* NiAu30ZnTl16As4P28 (0 0 1) (#6): r²SCAN E_ad of H using r²SCAN -0.17 eV, adsorption energy of CO calculated with the r²SCAN functional -1.45 eV, r²SCAN adsorption energy difference ΔE_H − ΔE_CO 1.29 eV